Calculated properties

| Crystal | System | Functional | Remark | Mean initial-state ΔE_B(O 1s) relative to the same atoms with no defect [eV] |
|---|---|---|---|---|
| amorphous InGaZnO4 generated with a cooling rate of 270 K/ps | 12 non-hydroxyl O atoms (those within 4 Å of the defect) at interstitial H (charge +1; as a hydroxyl; nearest metals Zn at 2.3 Å, In at 2.5 Å, Zn at 2.8 Å, In at 2.9 Å and Zn at 3.1 Å) | DFT-r2SCAN | not checked against measurements; a learned potential made the glass; without the cell's charged background, about 0.2 eV higher per unit of positive charge | 0.16 |